Relaxed structures from a DFT study of the reaction Si-O + CH3OH → Si-OCH3 + H-O of one molecule with one Si-O bond in organosilicate glass (SiCOH) with one methyl group to each Si (modelled as Si22C22O33H66)

They can include metastable forms, forms that only their symmetry keeps from distorting, and reference structures, such as a clean host or a free molecule. Many lattices were held, and may come from another functional. Learned potentials proposed many of the starting structures, and made any amorphous part.

A cell of the film with the gas or its products, at a minimum along the reaction's path (23 C, 70 H, 34 O and 22 Si atoms), relaxed in r2SCAN+rVV10:
149
Lattice="11.0894 -0.0019 -0.0105 -0.0254 12.0279 0.3979 -0.02 0.3939 12.4046" pbc="T T T"
Si 4.727 3.473 0.248
H 1.091 1.675 0.321
C 5.841 2.012 0.325
O 1.347 7.081 0.375
O 10.932 9.513 0.446
C 0.805 2.712 0.526
H 0.178 8.604 0.489
O 5.559 4.811 0.679
H 10.87 2.699 0.893
O 6.142 7.33 1.07
Si 6.327 8.963 1.148
H 6.213 1.863 1.343
O 3.492 3.298 1.292
O 3.673 6.528 1.361
H 3.932 9.493 1.389
Si 5.227 6.109 1.611
Si 2.097 6.534 1.732
Si 1.946 3.444 1.768
H 8.915 2.494 1.898
H 9.447 4.188 1.881
O 1.598 5.019 2.041
H 10.021 7.17 1.96
O 7.668 9.257 2.036
C 4.836 9.706 1.972
H 4.934 10.794 2.059
H 7.75 3.791 2.18
H 10.663 11.968 2.177
H 8.502 6.324 2.267
C 8.781 3.474 2.373
H 0.971 10.931 2.43
C 9.254 6.979 2.714
H 0.912 0.467 2.876
H 1.976 8.693 2.88
C 0.303 11.636 2.935
H 4.688 9.304 2.982
H 7.388 11.962 2.999
C 1.759 7.654 3.149
O 1.816 2.675 3.193
Si 8.496 8.565 3.248
C 5.476 5.726 3.395
H 9.719 6.442 3.543
H 0.725 7.614 3.498
H 6.057 0.518 3.588
H 4.848 4.871 3.677
H 6.51 5.483 3.655
O 9.655 9.562 3.747
H 5.181 6.58 4.016
H 2.41 7.396 3.992
C 6.933 11.926 3.996
Si 9.104 3.361 4.186
H 6.628 10.89 4.172
Si 10.533 10.797 4.312
O 10.694 3.262 4.501
O 7.436 8.315 4.472
Si 1.167 2.885 4.675
O 8.318 2.089 4.792
Si 8.136 0.483 4.887
O 8.525 4.684 4.93
H 2.073 5.152 5.032
O 9.566 11.818 5.123
H 3.819 11.982 5.11
H 4.403 1.525 5.305
O 0.528 10.188 5.37
O 1.297 1.47 5.465
C 3.984 0.56 5.615
C 2.098 4.201 5.575
H 10.307 7.382 5.613
H 3.149 3.907 5.683
H 0.071 5.836 5.72
Si 7.31 8.13 6.08
C 10.394 6.452 6.184
H 4.866 7.994 6.228
Si 8.798 5.527 6.293
H 1.746 7.835 6.422
H 5.423 9.677 6.35
Si 2.371 0.776 6.478
O 7.555 6.569 6.484
H 1.701 4.359 6.582
C 5.639 8.645 6.648
H 4.708 12.098 6.641
O 8.478 9.035 6.763
O 7.51 12.178 6.755
Si 0.896 10.079 6.947
H 10.747 6.708 7.188
C 1.894 8.554 7.232
H 2.959 8.798 7.284
O 1.762 11.38 7.387
O 8.813 4.481 7.537
H 5.569 8.586 7.741
O 2.562 1.722 7.788
O 10.631 10.084 7.837
H 3.098 5.898 8.014
H 4.388 4.69 8.104
Si 9.151 9.532 8.145
H 1.604 8.072 8.17
O 9.088 1.148 8.271
Si 7.808 12.194 8.348
H 5.925 1.631 8.413
C 3.833 5.436 8.683
C 6.293 0.682 8.819
O 8.23 10.686 8.806
H 4.542 6.209 8.994
H 5.479 11.962 9.08
Si 8.966 4.561 9.157
O 9.213 8.318 9.198
O 0.428 1.37 9.337
Si 1.969 1.872 9.297
O 9.938 5.816 9.501
Si 9.939 1.647 9.567
H 6.814 5.658 9.604
O 9.72 3.246 9.712
O 2.027 3.454 9.673
H 6.655 3.902 9.668
H 3.392 8.304 9.672
H 6.444 0.805 9.896
C 7.308 4.739 9.939
Si 3.013 4.655 10.135
Si 9.947 7.279 10.196
O 0.427 7.721 10.349
H 4.047 1.208 10.39
C 3.007 0.876 10.452
H 2.948 11.845 10.572
C 3.187 8.351 10.746
H 7.374 4.774 11.031
O 2.106 5.728 10.964
H 3.022 9.399 11.009
C 9.34 0.818 11.102
O 4.134 4.042 11.143
H 0.819 10.474 11.102
Si 1.744 7.296 11.196
H 5.657 9.962 11.246
H 8.289 1.072 11.277
H 4.077 8.001 11.28
H 7.39 9.603 11.327
H 2.684 0.969 11.493
H 9.391 11.754 11.461
H 8.015 6.998 11.677
C 9.078 7.228 11.804
C 6.555 10.062 11.865
H 9.902 1.166 11.975
H 0.79 3.659 11.986
H 6.779 11.132 11.954
H 6.686 2.55 12.074
C 0.805 10.68 12.183
H 9.15 8.183 12.332
H 0.56 11.733 12.327
H 5.301 1.493 12.422
H 9.51 6.448 12.44
H 1.811 10.507 12.595

A cell of the film with the gas or its products, at a minimum along the reaction's path (23 C, 70 H, 34 O and 22 Si atoms), relaxed in r2SCAN+rVV10:
149
Lattice="11.0894 -0.0019 -0.0105 -0.0254 12.0279 0.3979 -0.02 0.3939 12.4046" pbc="T T T"
C 5.503 2.231 0.136
O 5.188 5.041 0.538
H 0.037 2.461 0.566
C 0.275 3.53 0.621
H 1.793 9.423 0.55
O 3.104 3.467 0.907
H 10.482 4.037 1.008
O 6.232 7.374 1.034
Si 6.538 8.988 1.006
H 5.707 1.999 1.185
H 0.122 9.418 1.191
H 4.199 9.742 1.172
C 1.15 9.099 1.375
O 1.165 7.674 1.489
Si 5.189 6.269 1.595
O 3.723 6.989 1.639
Si 1.737 3.801 1.703
C 5.112 9.915 1.751
H 5.306 10.992 1.766
O 7.895 9.228 1.899
H 8.723 2.378 2.022
H 8.433 6.316 1.972
H 8.518 4.134 2.063
H 10.224 11.762 2.106
O 1.772 5.316 2.325
H 10.117 6.756 2.308
H 1.493 9.565 2.304
Si 2.285 6.846 2.376
H 7.319 0.152 2.619
H 7.226 3.082 2.647
C 8.313 3.209 2.607
C 9.105 6.743 2.72
H 0.822 11.762 2.668
H 4.924 9.592 2.781
H 10.802 0.876 2.95
O 1.693 2.81 3.001
C 10.873 11.878 2.983
Si 8.573 8.447 3.16
C 5.596 5.67 3.291
H 6.622 5.31 3.398
C 6.799 0.113 3.583
H 6.014 0.874 3.583
H 4.927 4.843 3.565
H 9.097 6.089 3.595
O 9.885 9.283 3.614
H 5.461 6.466 4.03
H 2.744 8.584 4.021
H 6.294 11.159 4.05
C 2.371 7.555 4.067
Si 9 3.205 4.319
O 10.608 3.408 4.329
Si 10.377 10.675 4.294
O 7.466 8.434 4.362
Si 1.073 2.978 4.502
H 1.39 7.592 4.55
H 3.051 6.988 4.71
Si 7.997 0.32 4.964
H 4.214 1.428 4.988
O 8.642 1.797 5.016
H 3.623 11.834 4.975
H 1.794 5.244 5.058
O 8.328 4.388 5.199
O 9.176 11.281 5.194
O 1.175 1.535 5.254
H 3.088 4.068 5.341
O 0.511 10.277 5.293
C 3.811 0.5 5.41
C 2.012 4.248 5.444
H 10.473 6.569 5.359
H 4.809 8.206 5.834
Si 7.245 8.151 5.948
Si 2.236 0.853 6.293
O 7.388 6.562 6.258
H 5.456 9.798 6.279
Si 8.549 5.432 6.423
C 10.237 6.179 6.356
C 5.569 8.719 6.431
H 2.845 8.889 6.44
H 1.779 4.229 6.512
H 4.552 12.11 6.467
H 10.989 5.43 6.617
O 8.408 8.934 6.759
O 7.242 12.081 6.788
Si 0.843 10.164 6.886
H 4.155 4.961 7.122
H 10.332 6.998 7.072
H 1.598 7.802 7.08
C 2.032 8.8 7.164
O 1.543 11.556 7.343
O 2.537 1.856 7.538
H 5.362 8.497 7.484
O 8.32 4.654 7.829
O 10.579 10.012 7.754
H 4.964 3.609 7.919
C 4.61 4.635 8.062
Si 9.106 9.469 8.104
O 8.81 1.188 8.232
H 5.481 5.271 8.24
H 2.471 8.896 8.158
Si 7.625 12.11 8.37
H 5.67 1.387 8.513
O 0.163 2.075 8.672
O 8.215 10.643 8.773
C 6.119 0.472 8.917
Si 1.757 2.263 8.91
O 2.065 3.838 9.156
O 9.194 8.256 9.165
H 5.352 11.699 9.227
Si 9.808 1.808 9.354
Si 8.718 4.703 9.408
Si 3.372 4.776 9.417
O 2.865 6.317 9.453
O 9.95 5.754 9.601
O 0.607 7.735 9.776
O 9.206 3.226 9.87
H 3.807 8.983 9.903
H 6.315 0.636 9.981
Si 10.156 7.299 10.066
H 6.93 6.21 10.204
C 2.374 1.239 10.317
H 3.47 1.231 10.315
H 6.438 4.517 10.265
C 7.277 5.196 10.434
Si 2.052 7.325 10.424
H 2.006 12.231 10.623
C 3.075 8.847 10.705
C 9.952 0.653 10.79
O 4.009 4.332 10.843
H 2.471 9.757 10.763
H 10.226 11.681 10.851
H 5.934 9.904 11.079
H 7.588 9.29 11.175
H 8.993 0.558 11.312
H 2.044 1.633 11.285
H 10.69 1.005 11.517
H 7.517 5.163 11.502
H 3.631 8.736 11.642
C 6.849 9.919 11.68
H 7.234 10.944 11.665
O 1.757 6.492 11.796
C 9.678 7.487 11.831
H 6.442 2.766 12.031
H 0.438 4.298 12.014
H 8.606 7.298 11.954
H 4.986 1.752 12.101
H 9.878 8.49 12.219
Si 4.398 4.111 12.397
H 10.213 6.767 12.455
H 1.35 7.041 12.498

A cell of the film after the reaction (23 C, 70 H, 34 O and 22 Si atoms), relaxed in r2SCAN+rVV10:
149
Lattice="11.0894 -0.0019 -0.0105 -0.0254 12.0279 0.3979 -0.02 0.3939 12.4046" pbc="T T T"
C 5.513 2.199 0.113
C 0.356 3.416 0.545
H 0.116 2.347 0.564
O 5.286 5 0.576
H 10.539 3.956 0.818
H 1.701 9.562 0.779
O 3.169 3.486 0.987
O 6.193 7.399 1.027
Si 6.448 9.022 1.036
H 5.755 1.952 1.152
H 4.082 9.672 1.203
H 0 9.348 1.28
O 1.167 7.672 1.477
C 1.036 9.092 1.513
Si 5.201 6.252 1.603
O 3.697 6.884 1.598
Si 1.743 3.769 1.701
C 4.985 9.886 1.784
H 5.133 10.971 1.804
O 7.785 9.291 1.948
H 8.746 2.45 1.995
H 8.692 4.217 2.011
H 8.44 6.378 2.095
H 10.332 11.714 2.054
H 10.09 7.016 2.189
O 1.692 5.291 2.306
Si 2.264 6.802 2.35
H 7.274 3.287 2.505
C 8.368 3.32 2.544
H 1.272 9.476 2.509
C 9.153 6.9 2.738
H 0.901 11.78 2.696
H 10.838 0.932 2.822
H 4.813 9.551 2.814
C 10.936 11.908 2.949
O 1.66 2.791 3.007
H 7.388 12.086 3.02
Si 8.49 8.546 3.212
C 5.607 5.723 3.322
H 6.005 0.652 3.521
H 6.644 5.409 3.457
H 4.966 4.88 3.613
H 9.351 6.272 3.61
O 9.717 9.469 3.711
H 5.429 6.538 4.029
C 2.382 7.502 4.044
H 2.767 8.527 4.002
C 6.844 12.013 3.97
H 6.476 10.985 4.051
Si 8.944 3.282 4.296
Si 10.387 10.808 4.331
O 10.562 3.269 4.38
O 7.37 8.427 4.398
Si 1.046 2.907 4.514
H 1.405 7.543 4.536
H 3.06 6.924 4.677
H 4.251 1.424 4.938
Si 7.976 0.4 4.983
O 8.336 1.972 5.012
H 1.842 5.169 5.014
H 3.695 11.811 4.952
O 8.389 4.57 5.108
O 1.215 1.459 5.241
O 0.522 10.294 5.278
O 9.328 11.58 5.282
C 3.876 0.491 5.376
H 3.03 3.941 5.465
C 1.962 4.185 5.469
H 10.229 7.246 5.595
H 11.003 5.68 5.881
Si 7.217 8.199 6.003
H 4.785 8.128 6.064
Si 2.302 0.809 6.273
C 10.257 6.38 6.265
H 5.367 9.791 6.293
Si 8.616 5.539 6.391
O 7.401 6.626 6.372
H 2.813 8.805 6.395
H 4.635 12.127 6.428
H 1.642 4.238 6.514
C 5.552 8.742 6.546
O 8.407 9.042 6.716
O 7.235 12.079 6.797
Si 0.868 10.147 6.867
H 1.531 7.75 7.013
C 1.999 8.73 7.118
H 4.089 4.874 7.154
H 10.6 6.722 7.245
O 1.649 11.494 7.328
O 2.586 1.819 7.517
H 5.431 8.623 7.629
O 8.502 4.657 7.749
O 10.602 10.051 7.742
H 5.015 3.627 7.995
C 4.578 4.625 8.101
H 2.442 8.786 8.113
Si 9.124 9.514 8.08
O 8.805 1.22 8.22
H 5.394 5.339 8.242
Si 7.629 12.128 8.375
H 5.657 1.383 8.498
O 0.21 1.96 8.65
O 8.244 10.673 8.79
C 6.121 0.485 8.921
Si 1.801 2.153 8.906
O 9.199 8.266 9.1
O 2.092 3.713 9.239
H 5.367 11.698 9.243
Si 9.841 1.792 9.334
Si 8.811 4.71 9.348
Si 3.342 4.732 9.46
O 2.747 6.244 9.453
O 9.999 5.796 9.607
O 9.324 3.249 9.828
O 0.601 7.815 9.823
H 3.545 9.147 9.878
H 6.313 0.67 9.981
H 6.503 4.452 10.138
H 6.947 6.16 10.075
Si 10.146 7.351 10.058
C 2.409 1.058 10.264
H 3.504 1.071 10.294
C 7.317 5.158 10.321
Si 2.013 7.28 10.456
H 2.065 12.052 10.493
C 9.924 0.655 10.788
C 3.14 8.706 10.793
O 4.007 4.377 10.899
H 10.169 11.668 10.871
H 5.868 9.966 11.105
H 2.043 1.383 11.245
H 7.547 9.428 11.225
H 8.957 0.601 11.301
H 2.637 9.503 11.349
H 7.534 5.141 11.395
H 3.982 8.351 11.399
H 10.665 0.997 11.517
C 6.768 10.006 11.728
O 1.651 6.43 11.803
C 9.599 7.548 11.802
H 7.103 11.048 11.755
H 0.59 4.101 11.926
H 8.524 7.36 11.894
H 6.434 2.725 11.974
H 4.965 1.734 12.088
H 9.79 8.553 12.192
Si 4.438 4.104 12.433
H 10.114 6.829 12.444
H 1.251 6.993 12.496

A cell of the film after the gas was taken out (22 C, 66 H, 33 O and 22 Si atoms), relaxed in r2SCAN+rVV10:
143
Lattice="11.0894 -0.0019 -0.0105 -0.0254 12.0279 0.3979 -0.02 0.3939 12.4046" pbc="T T T"
Si 4.707 3.469 0.245
C 5.807 1.994 0.287
H 0.95 1.714 0.36
O 1.305 7.038 0.407
C 0.778 2.789 0.475
O 5.542 4.792 0.715
H 10.822 2.922 0.753
O 6.137 7.316 1.073
Si 6.334 8.944 1.198
H 6.178 1.812 1.3
O 3.467 3.27 1.281
O 3.662 6.532 1.366
H 3.954 9.446 1.542
Si 5.21 6.105 1.625
Si 2.083 6.531 1.749
Si 1.921 3.446 1.755
H 8.922 2.453 1.984
H 9.383 4.165 1.968
H 10.04 7.079 2.008
O 7.721 9.205 2.031
O 1.615 5.013 2.094
C 4.875 9.662 2.095
H 4.964 10.749 2.193
H 10.597 11.999 2.211
H 7.703 3.7 2.271
H 8.501 6.264 2.31
H 0.85 10.858 2.311
C 8.747 3.425 2.461
H 0.958 0.365 2.806
C 9.262 6.91 2.756
H 1.993 8.679 2.934
C 0.268 11.583 2.892
H 7.441 11.999 2.967
O 1.748 2.629 3.148
H 4.768 9.243 3.103
C 1.767 7.638 3.184
Si 8.518 8.509 3.266
C 5.46 5.742 3.414
H 6.083 0.518 3.54
H 0.735 7.598 3.539
H 9.707 6.375 3.598
H 4.84 4.883 3.7
H 6.496 5.509 3.677
O 9.693 9.499 3.753
H 5.155 6.596 4.029
H 2.42 7.359 4.019
C 6.961 11.93 3.95
H 6.655 10.888 4.087
Si 9.09 3.321 4.27
Si 10.544 10.759 4.312
O 7.437 8.295 4.473
O 10.685 3.237 4.555
Si 1.162 2.853 4.656
Si 8.131 0.433 4.893
O 8.324 2.039 4.888
O 8.511 4.634 5.031
H 2.075 5.118 4.974
H 4.355 1.417 5.07
H 3.789 11.814 5.051
O 9.563 11.772 5.113
O 1.316 1.433 5.433
O 0.558 10.196 5.372
C 3.986 0.473 5.49
C 2.129 4.168 5.518
H 3.185 3.881 5.582
H 10.347 7.29 5.68
H 0.066 5.726 5.857
Si 7.322 8.129 6.086
C 10.397 6.378 6.285
H 4.884 8.012 6.256
H 5.451 9.697 6.326
Si 2.422 0.754 6.419
Si 8.775 5.5 6.381
H 1.776 4.327 6.542
O 7.551 6.573 6.51
H 1.732 7.821 6.452
H 4.757 12.089 6.514
C 5.662 8.673 6.653
O 8.512 9.031 6.732
O 7.467 12.054 6.728
Si 0.925 10.085 6.952
C 1.921 8.56 7.236
H 2.99 8.791 7.237
H 10.738 6.66 7.285
O 1.784 11.392 7.398
O 2.712 1.746 7.68
O 8.731 4.493 7.655
H 5.595 8.646 7.747
O 10.656 10.072 7.84
H 3.257 6.053 8.02
Si 9.179 9.498 8.128
O 8.995 1.149 8.195
H 4.62 4.934 8.156
H 1.663 8.106 8.196
Si 7.764 12.124 8.323
H 5.848 1.508 8.394
C 3.983 5.623 8.72
C 6.248 0.577 8.81
O 8.259 10.643 8.811
O 0.374 1.77 8.859
Si 1.954 2.035 9.096
H 4.614 6.437 9.091
O 9.23 8.239 9.13
H 5.448 11.836 9.108
Si 8.858 4.562 9.279
Si 9.947 1.675 9.404
O 2.149 3.6 9.483
O 9.918 5.743 9.65
H 6.814 5.847 9.695
O 9.446 3.159 9.837
H 6.498 4.112 9.78
H 3.288 8.614 9.799
H 6.428 0.731 9.879
C 7.22 4.891 10.044
Si 3.099 4.767 10.09
Si 9.94 7.266 10.216
C 2.659 0.909 10.375
O 0.411 7.721 10.352
H 3.74 1.063 10.458
H 2.464 11.898 10.467
C 9.855 0.537 10.855
O 2.17 5.814 10.921
C 3.082 8.537 10.87
H 10.216 11.574 10.989
O 4.13 4.072 11.139
H 7.284 4.934 11.136
H 8.825 0.407 11.205
Si 1.721 7.348 11.236
H 2.825 9.538 11.235
H 7.318 9.697 11.345
H 5.582 10.052 11.35
H 2.217 1.053 11.364
H 3.998 8.219 11.377
H 10.443 0.923 11.693
H 7.99 7.224 11.715
C 9.07 7.361 11.823
H 0.9 3.666 11.908
C 6.503 10.12 11.939
H 6.652 2.526 12.034
H 6.719 11.186 12.082
H 9.24 8.32 12.323
H 5.246 1.492 12.366
H 9.439 6.572 12.484

A cell of the film with the gas or its products, at a minimum along the reaction's path (23 C, 70 H, 34 O and 22 Si atoms), relaxed in r2SCAN+rVV10:
149
Lattice="11.7805 -0.0868 0.4694 -0.0951 12.0112 -0.5051 0.4679 -0.5009 11.1745" pbc="T T T"
H 5.724 9.201 0.248
O 10.861 7.324 0.262
O 0.897 10.677 0.311
O 0.983 5.651 0.352
C 5.258 8.227 0.43
Si 2.519 10.739 0.501
H 7.966 9.703 0.593
C 10.486 0.242 0.739
H 10.897 1.255 0.724
H 6.047 7.531 0.737
H 2.667 1.152 0.803
H 9.964 3.593 1.004
Si 2.506 5.585 0.959
H 9.099 5.131 1.121
C 8.773 9.131 1.06
H 7.114 11.825 1.139
H 4.222 0.544 1.344
O 6.913 2.84 1.269
C 3.142 0.425 1.47
O 2.912 7.048 1.518
H 8.318 8.308 1.621
O 2.984 9.64 1.614
C 9.401 4.241 1.685
Si 3.943 8.3 1.732
H 10.184 0.016 1.765
H 9.279 9.787 1.77
H 2.482 3.326 1.991
H 0.642 1.714 2.149
C 2.687 4.35 2.313
Si 7.932 3.395 2.426
H 6.399 10.854 2.449
H 2.876 0.675 2.502
H 10.094 4.574 2.465
C 6.773 -0.145 2.647
H 5.862 0.456 2.58
H 3.733 4.379 2.643
H 0.197 3.26 2.89
H 1.71 8.817 2.898
H 10.731 1.968 3.033
H 6.65 5.422 2.994
H 2.058 4.562 3.181
H 10.96 9.068 3.17
O 8.429 2.089 3.283
H 0.544 6.889 3.324
C 11.765 2.101 3.353
C 4.672 8.255 3.431
C 6.97 4.522 3.534
H 5.213 7.317 3.603
H 5.385 9.076 3.563
O 9.146 11.725 3.561
Si 7.932 0.645 3.834
O 1.525 8.67 3.838
H 6.075 4.015 3.91
H 9.389 8.74 3.925
C 1.208 7.311 4.092
C 10.37 9.201 4.08
H 2.114 6.692 4.155
H 3.899 8.362 4.197
H 7.559 4.832 4.404
H 3.277 11.081 4.42
H 4.493 0.377 4.499
Si 0.22 1.465 4.549
Si 10.183 10.962 4.564
H 7.469 9.673 4.75
H 10.876 8.665 4.885
O 11.68 -0.229 5.039
O 1.759 1.686 5.012
H 3.983 4.984 5.102
H 0.693 7.276 5.056
C 3.946 -0.084 5.327
O 7.178 0.851 5.261
H 0.839 4.759 5.512
H 4.582 11.541 5.536
H 1.244 9.689 5.633
C 7.171 9.555 5.798
H 5.471 5.576 5.86
H 6.862 8.516 5.934
H 6.293 10.192 5.944
Si 2.812 1.126 6.119
O 10.998 2.106 6.064
C 4.492 5.129 6.06
O 9.571 11.027 6.087
H 7.893 6.477 6.378
O 6.175 2.948 6.511
C 1.147 4.873 6.557
H 1.827 5.726 6.613
H 3.913 5.848 6.644
Si 7.135 1.661 6.652
O 3.593 2.427 6.702
C 0.868 9.791 6.655
H 1.7 3.971 6.834
Si 8.572 10.036 6.914
Si 4.733 3.546 6.975
O 8.59 2.155 7.097
H 5.073 8.399 7.138
H 0.88 8.806 7.133
H 11.601 10.012 7.072
O 1.956 0.452 7.335
Si 10.162 2.368 7.423
C 8.025 6.256 7.444
O 9.414 8.739 7.407
H 8.253 5.192 7.531
Si 1.811 11.027 7.604
O 6.511 0.679 7.781
O 10.32 3.945 7.798
O 10.845 6.529 7.767
O 3.371 10.592 7.811
H 7.075 6.445 7.949
Si 11.465 5.05 8.097
Si 9.422 7.266 8.101
C 5.125 8.419 8.228
O 8.066 10.849 8.238
H 6.17 8.302 8.531
H 10.643 0.276 8.618
O 4.755 3.854 8.572
H 4.569 7.555 8.6
H 1.602 7.625 8.673
C 10.705 1.344 8.842
H 7.519 3.766 8.949
Si 4.427 9.993 8.88
H 2.769 6.33 9.022
Si 6.971 -0.123 9.116
H 11.738 1.572 9.12
O 1.14 11.245 9.075
O 5.602 11.081 9.163
H 1.95 2.949 9.252
H 2.808 1.424 9.486
C 2.033 7.01 9.468
H 10.065 1.544 9.707
O 11.852 4.926 9.685
O 9.367 7.444 9.719
C 2.652 2.42 9.905
Si 4.231 3.354 10.03
C 7.795 3.764 10.006
H 8.887 3.754 10.067
O 7.49 0.907 10.248
H 2.565 7.676 10.151
Si 0.747 6.008 10.325
O 11.288 9.189 10.286
O 3.68 9.758 10.29
H 7.442 4.711 10.434
O 5.385 2.435 10.72
H 5.316 7.357 10.662
Si 12.079 10.527 10.785
H 2.159 2.31 10.878
Si 7.006 2.346 10.871
O 4.011 4.702 10.927
Si 10.34 8.01 10.903
H 10.06 -0.269 11.279

A cell of the film with the gas or its products, at a minimum along the reaction's path (23 C, 70 H, 34 O and 22 Si atoms), relaxed in r2SCAN+rVV10:
149
Lattice="11.7805 -0.0868 0.4694 -0.0951 12.0112 -0.5051 0.4679 -0.5009 11.1745" pbc="T T T"
O 1.084 5.73 0.209
O 10.863 7.264 0.158
O 0.949 10.769 0.276
C 10.608 0.336 0.624
H 11.08 1.322 0.61
H 9.941 3.482 0.592
H 7.903 9.529 0.636
Si 2.53 10.877 0.667
Si 2.626 5.786 0.788
H 2.742 1.301 0.908
H 9.411 5.106 1.04
O 2.946 7.331 1.14
C 8.757 8.997 1.067
H 7.26 11.828 1.052
O 7.074 2.831 1.179
H 5.646 8.874 1.193
C 9.622 4.106 1.435
C 3.136 0.574 1.626
H 4.227 0.642 1.567
H 8.362 8.131 1.609
H 10.294 0.131 1.653
H 9.233 9.666 1.786
O 2.811 9.855 1.896
H 2.695 3.637 2.01
H 0.884 1.835 2.141
H 10.477 4.179 2.11
C 2.868 4.691 2.247
H 5.723 7.448 2.238
C 5.314 8.462 2.152
Si 8.152 3.367 2.289
Si 3.466 8.402 2.264
H 6.061 0.613 2.443
H 6.433 10.969 2.372
C 6.906 -0.072 2.55
H 2.828 0.867 2.633
H 3.915 4.779 2.565
H 11.645 5.908 2.578
C 0.233 2.29 2.89
H 7.022 5.478 2.92
H 10.98 2.107 3.019
H 0.472 3.357 2.958
H 5.752 9.061 2.957
H 11.321 9.245 2.992
H 2.22 4.971 3.081
O 8.654 2.074 3.164
C 7.249 4.528 3.418
O 9.285 11.665 3.435
O 11.769 6.029 3.532
H 9.687 6.237 3.648
Si 8.112 0.649 3.728
H 6.3 4.071 3.721
H 9.865 8.628 3.79
C 10.755 9.247 3.93
H 1.832 7.768 4.003
C 2.918 7.898 3.953
C 10.533 5.827 4.212
H 3.378 6.943 4.229
H 3.472 11.222 4.157
H 7.81 4.742 4.333
H 10.346 4.761 4.409
H 4.755 0.508 4.485
Si 0.367 1.508 4.54
Si 10.342 10.957 4.457
H 3.224 8.635 4.703
H 11.376 8.764 4.69
H 7.605 8.924 4.909
O 11.8 -0.174 4.984
H 4.088 4.9 5.021
O 1.858 1.657 5.15
C 4.146 -0.037 5.212
O 7.394 0.888 5.17
H 10.602 6.348 5.17
H 0.852 4.975 5.292
H 6.743 10.41 5.336
H 1.387 9.962 5.389
H 4.727 11.46 5.397
H 5.55 5.582 5.758
C 7.244 9.528 5.751
O 11.066 2.157 5.966
C 4.591 5.099 5.972
O 9.676 10.978 5.956
Si 3.015 1.084 6.135
C 1.207 5.028 6.327
H 7.859 6.635 6.331
H 6.499 8.934 6.289
O 6.326 2.969 6.396
H 1.855 5.906 6.4
C 1.108 9.747 6.425
H 1.809 4.134 6.522
H 3.977 5.802 6.538
Si 7.273 1.676 6.569
H 1.28 8.683 6.609
O 3.761 2.406 6.706
Si 8.658 10.046 6.824
Si 4.892 3.546 6.912
H 11.813 9.84 6.992
O 8.704 2.153 7.106
H 8.36 5.24 7.297
C 8.084 6.297 7.35
O 2.344 0.294 7.392
Si 10.282 2.408 7.357
O 9.503 8.769 7.354
Si 2.029 10.843 7.577
O 6.577 0.686 7.654
O 10.436 3.988 7.708
O 10.909 6.58 7.722
H 5.273 7.892 7.846
H 7.17 6.379 7.942
O 3.486 10.206 7.946
Si 11.58 5.11 7.959
Si 9.476 7.295 8.041
O 8.149 10.9 8.121
H 10.812 0.307 8.501
O 4.954 3.869 8.502
H 1.49 7.795 8.581
C 10.899 1.372 8.736
H 7.605 3.865 8.898
H 2.832 6.683 8.925
C 5.425 8.285 8.856
Si 7.037 -0.091 9.007
H 11.947 1.582 8.97
H 6.503 8.38 9.03
O 1.203 11.091 8.954
Si 4.586 9.911 9.107
O 5.678 11.119 9.084
H 2.081 3.022 9.185
H 2.927 1.491 9.446
C 2.002 7.24 9.374
O 12.048 4.96 9.521
H 10.303 1.565 9.633
H 5.043 7.538 9.56
O 9.381 7.477 9.656
C 2.784 2.499 9.843
C 7.918 3.818 9.943
Si 4.365 3.433 9.956
H 9.01 3.777 9.962
O 7.556 0.966 10.114
H 2.422 7.96 10.08
Si 0.825 6.08 10.188
O 11.284 9.2 10.345
H 7.61 4.76 10.417
O 3.882 9.904 10.562
O 5.497 2.537 10.714
Si 12.137 10.536 10.727
H 2.299 2.423 10.823
Si 7.12 2.393 10.791
O 4.117 4.825 10.775
Si 10.34 7.984 10.878
H 10.183 -0.129 11.165
